1. ordered Mg0.4Cd0.4Hg0.2S0.2Se0.8 (Pm): HSE06 (remark: doubtful: it includes the strain energy of another functional's geometry) energy of mixing from Cd4HgSSe4 and Mg4HgSSe4 in the R3m structure -0.548 meV/atom